| Formula | Space group | Functional | Result | lab value |
|---|---|---|---|---|
| Y3O4Br | R-3m, rhombohedral | r2SCAN | crystallographic density Dx 5.16 g/cm^3; energy above the lowest-energy combination of other phases 76 meV/atom; atomization energy per atom 6.69 eV atom⁻¹ | - |
| Ta2N | P-31m, trigonal | r2SCAN | crystallographic density Dx 15.67 g/cm^3; energy above the lowest-energy combination of other phases -111 meV/atom; atomization energy per atom 7.94 eV atom⁻¹; density of states at the Fermi energy 0.29 per eV per atom | Ta2N (P63/mmc): cohesive energy 7.98 eV per atom (atomization enthalpy at 298 K, thermochemical cycle); Ta2N (hexagonal): density 15.78 g/cm³ |